According to r²SCAN and HSE06, Li6CuB4O10 [P-1, #2] has a maximum polar-mode LO frequency ω_LO of 1559 cm-1.
According to r²SCAN, pseudowollastonite (CaSiO3) [C2/c, #15] has a maximum polar-mode LO frequency ω_LO of 1171 cm-1.
At the r²SCAN level, tetragonal YNbO4 [I41/a, #88] shows a maximum polar-mode LO frequency ω_LO of 831 cm-1.
At the r²SCAN level, PrTm3S6 [P21/m] shows a maximum polar-mode LO frequency ω_LO of 352 cm-1.
At the r²SCAN and r²SCAN+rVV10 level, K2GeSe3 [P-1, #2] shows a maximum polar-mode LO frequency ω_LO of 334 cm-1.
At the r²SCAN+U+rVV10 and HSE06 level, Rb2FeI4 [P21] shows a maximum polar-mode LO frequency ω_LO of 220 cm-1.
According to r²SCAN, Na2ZrSe3 [C2/m, #12] has a maximum polar-mode LO frequency ω_LO of 260 cm-1.
According to r²SCAN, SrPdF6 [R-3, #148] has a maximum polar-mode LO frequency ω_LO of 653 cm-1.